DFT results

MgCp2 adsorbed on bare Ir(111), coverage 0.98 per nm², intact by rev-vdW-DF2 (remark: partly dissociated, with a bond stretched by over 18%) -> length of the shortest adsorbate-to-surface Mg-Ir bond 2.72 angstrom